Simulation summary

r²SCAN run on Ni2RhTa in P4/mmm, No. 123 finished: resistivity–mean free path product in the basal plane = 36.79 10⁻¹⁶ Ω m², (ρλ)_c = 36.67 10⁻¹⁶ Ω m²
CHGNet 0.3.0+D3(BJ) (machine-learned potential) run on KSc2FeO6 in R-3 finished: K0 = 89 GPa
LDA run on C15 ZrCr2 in Fd-3m finished: average DOS within approximately ±0.2 eV of the Fermi level = 0.673 states/eV per atom
r2SCAN+SOC run on AgCu2B in R3m, No. 160 (remark: doubtful) finished: average band velocity magnitude at EF = 5.983 10⁵ m/s
HSE06 run on RbMgSbCl6 in P312 (remark: without LO-TO splitting) finished: maximum zone-center phonon frequency (no LO-TO splitting) = 289 cm^-1
LDA run on Sn3Pt3Zr2Hf in Amm2, No. 38, lattice fixed to that of HfZr2Pt3Zn3 finished: average DOS within approximately ±0.2 eV of the Fermi level = 0.735 states/eV per atom
r²SCAN run on Ni2Sc2Ge in Immm, No. 71, +2% isotropic strain within the (010) plane finished: a = 4.092 Å, b-axis length = 4.967 Å, c-axis length = 7.899 Å, density = 5.790 g/cm^3, mean distance to the closest neighbouring atom = 2.515 Å, shortest Ni nearest-neighbour distance = 2.355 Å
r2SCAN+D3(BJ)-ATM run on Si2N2O in Cc, No. 9 finished: formation energy from the elements = -1.8 eV/atom; vs experiment: Si2N2O (sinoite, Cmc21): formation enthalpy = -1.917 eV/atom (298.15 K)
HISS run on PbCoIrMn in F-43m, No. 216, under 12 GPa finished: average volume per atom = 15 Å³ per atom
HSE06 run on Ca4Ag in I4/m finished: formation energy from the elements = -0.1 eV/atom
AM05 run on AlPtCaBa in R3m, No. 160 finished: average volume per atom = 33 Å³ per atom
HSE06 run on PdZrHfMg in P4mm, No. 99 finished: average DOS within approximately ±0.2 eV of the Fermi level = 0.472 states/eV per atom, average band velocity magnitude at EF = 5.241 10⁵ m/s
r²SCAN run on AlCoNbLi in F-43m, No. 216 finished: average volume per atom = 13 Å³ per atom
PBEsol run on CdBr3 in C2, No. 5 (remark: without LO-TO splitting) finished: maximum zone-center phonon frequency (no LO-TO splitting) = 201 cm^-1
r2SCAN+SOC run on Ga6Cu2YLa in Amm2, No. 38 finished: average DOS within approximately ±0.2 eV of the Fermi level = 0.271 states/eV per atom
HSE06 run on Ca4As2ClI in R-3m, No. 166 finished: calculated bandgap = 2.3 eV